Calculated properties

PtPdGa2 (space group P4/mmm)
functional: DFT-PBE
heat of formation: -0.52 eV/atom

La3TiAl2O9 (space group P4/mmm)
functional: DFT-r2SCAN
remark: doubtful
maximum site-projected spin moment: 0.588 μB